Simulation summary

Al diffusion along the Σ17 (530)[001] symmetric tilt grain boundary in bcc Mo was studied in RPBE (remark: the same calculation in r2SCAN missed its lab check), where its migration barrier of the pair of substitutional Al and a vacancy on Mo sites (along [001]) equals 1.33 eV, its migration barrier of the pair of substitutional Al and a vacancy on Mo sites (along [3-50]) equals 1.48 eV and its migration barrier of the Al interstitial or interstitialcy (along [001]) equals 1.25 eV.